Computed values

vanadium gallium fluoride VGaF₆ (space group R3̄), +0.75% biaxial strain in the (0001) plane by hybrid DFT (HSE06) => calculated band gap 3.7 eV
Al₂CaB₂O₇ (space group R32), at 8 GPa by DFT (r2SCAN) => change in volume -6.295 %
yttrium nickel telluride Y₂Ni₂Te (space group P6̄m2) by LDA+U+SOC => density of states within about 0.2 eV of the Fermi level 1.182 states/eV per atom
Mn2B (space group I4/mcm), -1% biaxial strain in the (100) plane by MACE-MPA-0 (machine-learned potential) => energy relative to the unstrained cell 2.739 meV/atom, mean in-plane stress, positive in tension -5.062 GPa